First-principles data

According to GGA-PBEsol, AgCu₈(101̄1) in R3̄ (11.3 Å slab) has an E_surf of 1.91 J/m2. According to SevenNet-0 (machine-learned potential), the (110) surface of Ba2EuReO6 in Fm-3m (11.9 Å film) (remark: not the ground state) has an E_surf of 0.66 J/m2. At the GGA-PBEsol level, the (010) surface of Pu in Fddd (9.7 Å film) shows an E_surf of 2.43 J/m2. At the HSE level, the (010) surface of LiCNS in Pnma (3.6 Å film) shows an E_surf of 0.03 J/m2. According to GGA-PBEsol, HgZn₄S₄Se(100) in Imm2 (3.9 Å slab) has an E_surf of 0.34 J/m2. At the BEEF-vdW level, the (100) surface of ZrTa2N in P4/nmm (9.9 Å film) (remark: doubtful: it includes the strain energy of another functional's geometry) shows an E_surf of 2.56 J/m2. According to r²SCAN, Sc₅Bi₄Se(100) in I4/mmm (8.3 Å slab) has an E_surf of 0.91 J/m2. At the r2SCAN+D3(BJ) level, Zr₂Al₃(110) in P4/m (14.0 Å slab) (remark: doubtful: it includes the strain energy of another functional's geometry) shows an E_surf of 2.48 J/m2. At the GGA-PBEsol level, TiMnSb(100) in P4/nmm (8.1 Å slab) shows an E_surf of 1.75 J/m2. According to HISS, Hf₂PdAu₃(110) in P4mm (7.4 Å slab) (remark: doubtful: it includes the strain energy of another functional's geometry) has an E_surf of 1.59 J/m2. At the mBEEF level, the (010) surface of zinc selenide (ZnSe) in Pmmn (6.1 Å slab) (remark: doubtful: it includes the strain energy of another functional's geometry) shows an E_surf of 0.22 J/m2. In experiments on ZnSe (F-43m), the surface energy is 0.6 J/m² ((110) face, fracture energy, fracture experiments). At the r2SCAN+rVV10+SOC level, the (010) surface of Ba3SiI2 in Fddd (10.4 Å film) (remark: doubtful: it includes the strain energy of another functional's geometry) shows an E_surf of 0.37 J/m2. At the GGA-PBEsol level, PtPdZn₄(100) in C2/m (4.1 Å slab) shows an E_surf of 1.18 J/m2. At the MACE-MPA-0 (machine-learned potential) level, the (010) surface of lead dioxide (PbO₂) in Pnnm (12.5 Å slab) (remark: doubtful) shows an E_surf of 0.69 J/m2. According to GGA-PBEsol, the (311) surface of PtAg3 in Pm-3m (7.3 Å film) has an E_surf of 1.46 J/m2. According to r²SCAN, Ti₂VC₃(100) in I4/mmm (4.5 Å slab) has an E_surf of 3.73 J/m2. According to SevenNet-0 (machine-learned potential), the (10-10) surface of Ti3IrCo2 in P-3m1 (7.3 Å film) has an E_surf of 1.63 J/m2. At the HSE03 level, the (010) surface of NbPd2 in Immm (11.7 Å film) (remark: doubtful: it includes the strain energy of another functional's geometry) shows an E_surf of 2.40 J/m2. According to HSE, the (110) surface of V3W5 in P4/mmm (4.4 Å film) (remark: doubtful: it includes the strain energy of another functional's geometry) has an E_surf of 3.51 J/m2. At the DFT-LDA level, CoNiCu₄(010) in Cm (6.1 Å slab) (remark: doubtful: it includes the strain energy of another functional's geometry) shows an E_surf of 2.77 J/m2. According to r2SCAN+SOC, CaAg₂S₂(112̄0) in P3̄m1 (6.2 Å slab) (remark: doubtful: it includes the strain energy of another functional's geometry) has an E_surf of 0.72 J/m2. At the HSEsol level, ThIrSi₃(100) in I4mm (8.5 Å slab) (remark: doubtful: it includes the strain energy of another functional's geometry) shows an E_surf of 1.58 J/m2. According to optB88-vdW, the (11-20) surface of Ba2IrNiZn6 in R-3m (13.2 Å film) (remark: doubtful: it includes the strain energy of another functional's geometry) has an E_surf of 1.30 J/m2. According to PET-OMat-S (machine-learned potential), InAlBP₃(100) in Pmn2₁ (11.1 Å slab) has an E_surf of 0.52 J/m2. At the rVV10 level, Ag₂Al₂SSe₃(100) in C2 (10.8 Å slab) (remark: doubtful: it includes the strain energy of another functional's geometry) shows an E_surf of 0.85 J/m2. At the r²SCAN level, ScRuNiZn(110) in F4̄3m (4.3 Å slab) shows an E_surf of 1.51 J/m2. According to GGA-PBEsol, In₂F₃(010) in C2/m (6.5 Å slab) has an E_surf of 0.28 J/m2. At the r²SCAN level, BaRuIrGe₂(100) in I4̄m2 (8.5 Å slab) shows an E_surf of 1.40 J/m2. According to HSE, CaAgSb(010) in Pnma (9.1 Å slab) (remark: doubtful: it includes the strain energy of another functional's geometry) has an E_surf of 0.74 J/m2. At the DFT-LDA level, the (110) surface of TiRuFeAl in F-43m (6.3 Å film) (remark: doubtful: it includes the strain energy of another functional's geometry) shows an E_surf of 2.90 J/m2. At the MACE-MPA-0 (machine-learned potential) level, SrCuBi(112̄0) in P6₃/mmc (6.9 Å slab) shows an E_surf of 0.67 J/m2. At the r²SCAN level, Zr₄CuSe₄S₄(001) in F4̄3m (10.4 Å slab) shows an E_surf of 0.48 J/m2.